{"formula": "yttrium orthoborate", "sg": "Pnma, orthorhombic", "xc": "r2SCAN meta-GGA", "ρ [g/cc]": 4.59, "E_hull (compound itself excluded from the hull) [meV per atom]": 61, "cohesive energy E_c [eV atom⁻¹]": 7.08}
{"formula": "Al2 Cd2 Te5", "sg": "P1, triclinic", "xc": "r2SCAN meta-GGA", "ρ [g/cc]": 5.09, "cohesive energy E_c [eV atom⁻¹]": 2.86}